First-principles data

RPBE//rev-vdW-DF2 run on decomposition of Al(CH₃)₂* to Al(CH₃)* + CH₃* on the (110) face of CoAl terminated by both aluminum and cobalt and carrying 14.3 Al adatoms per square nanometer, 0.91 nm² cell (remark: no saddle, as the path falls straight to the products; the top lies below the separated reactants or products) finished: ΔE from the separately adsorbed products to the top of the proposed path = 1.31 eV
DFT (r2SCAN) run on Mo₃Si (molybdenum silicide) (space group Pm3̄n), Y at the Mo position (Y_{Mo}) finished: q_Bader(Y) = 1.20 e, magnetic moment on the Y atom = 0 μ_B, trace of the relaxation volume tensor = 8.6 Å^3, shortest Y-Mo interatomic distance = 2.50 Å, shortest Y-Si interatomic distance = 2.80 Å
r²SCAN ΔSCF on HSE06 geometries run on Si₃N₄/GaN stack with interfaces on the polar GaN faces, Si atom (bonded to 4 N at 1.70 to 1.78 Å; 3.4 Å from the defect's centre; 3.2 Å into the amorphous Si3N4 from the interface at the N face (000-1) of GaN) at an N vacancy (charge +1; 4.0 Å into the amorphous Si3N4 from the interface at the N face (000-1) of GaN) in a stack (remark: atoms' shifts narrowly missed their lab check; one small model of the interface; the frozen core made Si's shifts 12% too large in test molecules) finished: ΔE_B(Si 2p) relative to the same atom in the defect-free system = 1.01 eV
r²SCAN + T-matrix run on wurtzite AlN (space group P63mc), interstitial Pt, neutral (remark: not checked against measurements) finished: lowest phonon resonance frequency (sharp or broad resonance) in the scattering phase shifts = 1.7 THz
HISS run on V_O near the orthorhombic HfO₂(100)/amorphous SiO₂ interface, 0.4 Å into the orthorhombic HfO2 from interface 2, at a site bonded to 2 Hf (remark: one site in one model; the same calculation in HSE06 missed its lab check) finished: (+2/0) charge transition level above the VBM of orthorhombic HfO₂ = 5.29 eV, (0/-2) charge transition level above the VBM of orthorhombic HfO₂ = 6.09 eV
transition-state theory on rev-vdW-DF2//r²SCAN+rVV10 run on silanol-terminated SiO₂(101) in the α-cristobalite structure, α_OH = 4.9 OH/nm² (single silanols only), reaction O-H* + VOCl3 → O-VCl3(OH)* (addition across a double bond), 1.63 nm² cell (remark: not checked against measurements; a lower path may exist) finished: log10[k(300 °C)/s⁻¹], starting from the adsorbed state = 4.3, log10[k(400 °C)/s⁻¹], starting from the adsorbed state = 5.4
HSE06 on r²SCAN geometries run on amorphous In-Zn mixed oxide with a molar In-to-Zn ratio of 5:1, O atom (bonded to 2 In and 2 Zn; 3.10 Å from the defect) at an O vacancy holding one H (charge +1; as H on metal; the missing O was bonded to 2 In and 1 Zn; nearest metals Zn at 1.9 Å, In at 2.2 Å, In at 2.6 Å, Zn at 2.7 Å and In at 3.3 Å) (remark: such values missed their lab check; a learned potential made the glass; includes a lasting rearrangement of the glass) finished: C_Q(¹⁷O) = -3.83 MHz
DFT (r2SCAN) run on 4H-SiC (space group P6₃mc), Al at an interstitial site (Alᵢ), 4H polytype, charge +1 finished: minimum principal value of the onsite force-constant tensor Φ_ii of the aluminum atom = 19.1 eV/Å², middle eigenvalue of the on-site force-constant matrix of Al = 22.5 eV/Å², Al self-force constant along the stiffest principal axis = 41.0 eV/Å²
HISS run on substitutional gallium (Ga_Hf) near the interface in an amorphous HfO₂-on-InGa₃Zn₂O₈ stack, both layers amorphous, 1.5 Å into the amorphous HfO2 from interface 2, at a site bonded to 6 O, Fermi level at the VBM of amorphous InGa3Zn2O8, against α-Ga and hcp Hf (remark: one site in one model; includes a wider rearrangement of the stack; a hybrid's energy for a metal is a doubtful reference; not checked against measurements) finished: formation energy (q = 0) = 7.34 eV
PBEsol ΔSCF on r²SCAN+rVV10 geometries run on pristine monoclinic HfO₂(1̄11), surface O atom (bonded to 2 Hf, and to P of the adsorbate; 0.1 Å above the adsorbate-free surface's top heavy atom) beside reacted PCl3 (split into Cl2P (on Hf and O) and Cl (on Hf)), coverage 0.76 per nm² (remark: its lab check passed, but had no case like this; other products may be lower) finished: O 1s binding energy (referenced to the vacuum level of the adsorbate-free surface, calibrated to one measured line) = 537.58 eV, ΔBE(O 1s) vs. the substrate peak = 1.93 eV
DFT (r2SCAN) run on alpha-GaN, Mg-Zn pair (Mg_{Ga}–Zn_{Ga}), net spin 2 μB at charge 0 and 1 μB at charge -1 (remark: depends on the cell's size; such values missed their lab check) finished: emission bandwidth at 0 K for electron capture by a center of charge 0 = 0.28 eV
HSE06-D3(BJ)//r²SCAN+rVV10 run on clean adatom-covered Ge(111)-(2×2) surface, reaction GeH3C4H9(g) → GeH2C4H9* + H* (dissociative adsorption; GeH2C4H9 goes to the Ge adatom and H to the Ge rest atom) at an adatom and the nearest rest atom (bare Ge and bare Ge), 1.66 nm² cell (remark: not checked against measurements) finished: adsorption energy of the reactant before it reacts (negative values mean binding) = -0.66 eV, reaction energy from separated reactants to product = -1.49 eV
r²SCAN+rVV10 run on amorphous Na2Si2O5, reaction Si-O + HF → Si-F + H-O of one molecule with one Si-O bond, at one 1.57 Å bond picked for a low transition state, with the attacked Si bonded to 4 O, and the leaving O to 1 Si and 3 Na at angles of 94°, 99° and 127° to the bond, with the molecule beside it, before it reacts (remark: a learned potential made the glass; other bonds change too) finished: distance between the attacked Si and the leaving O = 1.57 Å, distance between the attacked Si and the F of the molecule = 3.20 Å, internuclear distance r from the transferred H to the F of the attacking molecule = 1.01 Å, separation between the departing oxygen and the hydrogen being transferred = 2.81 Å
harmonic transition-state theory on optB88-vdW//rev-vdW-DF2 run on reaction AlH(Cp)* → Al(Cp)* + H* on Al/Cu-terminated θ-CuAl2(101) (remark: the same calculation in rev-vdW-DF2 missed its lab check on barriers; no saddle, as the path falls straight to the products) finished: log10(k_1/s⁻¹), forward step, T = 200 °C = 10.7, log10(k_1/s⁻¹), forward step, T = 300 °C = 11.0, log10(k_1/s⁻¹), forward step, T = 400 °C = 11.3, 300 °C reverse rate constant per site at unit coverages, log10(k/s⁻¹) = 9.8
RPBE//r²SCAN+rVV10 run on wurtzite-phase ZnO(101̄0) carrying 3.0 terminal OH/nm², 3.0 bridging OH/nm² and 3.0 H₂O/nm², reaction O-H* + ZrCp(NMe2)3 → O-Zr(C5H5)(NMe2)2* + HNMe2 (first ligand exchange), 1.34 nm² cell (remark: r2SCAN+rVV10 missed its lab check on barriers; a higher saddle may lie on the way; the saddle covers only a later part of the step; the saddle may be that of another motion) finished: ΔE‡ (largest minimum-to-saddle-point energy rise) = 0.44 eV, apparent activation energy (TS relative to the separated reactants) = 1.08 eV, overall energy barrier including desorption (largest rise from any state to a later one) = 1.08 eV
transition-state theory on PBEsol run on a single Pt adatom at an A step (with a square microfacet) of Pd(111) (remark: the same calculation in r2SCAN+rVV10 missed its lab check on barriers; the adatom is metastable, as it's lower once it enters or rearranges the surface; only a scale, as the barrier is under 3 kT) finished: terrace diffusion hop rate per path at 400 °C = 1.2e+11 s⁻¹